orthorhombic Ag1 P1 S4 Zn1 [Pna2$_{1}$], self-trapped hole polaron
functional: r²SCAN
remark: no self-trapped carrier was found
E$_{trap}$: 0.00 eV

monoclinic Fe5 Ni7(001) slab [C2/m], top layer FeNi$_{2}$, then FeNi$_{2}$ and Fe$_{2}$Ni
functional: r²SCAN
work function φ: 4.69 eV